Task: estimate the a thermal average over PBEsol's bands (fitted to HSE06's, with spin-orbit coupling) result for AsNiSc in F4̄3m, no. 216 (carriers: holes).
Answer: HSE06 hole conductivity mass m*_cond 0.358 m_e

Q: What does a thermal average over PBEsol's bands (fitted to HSE06's) give for Al₂O₅Si in Cmcm, no. 63 (carriers: holes)?
A: The HSE06 hole conductivity mass m*_cond is 1.959 m_e.

Q: What does a thermal average over PBEsol's bands (fitted to HSE06's) give for titania in Pmmn, no. 59 (carriers: both)?
A: The HSE06 hole conductivity mass m*_cond is 1.138 m_e.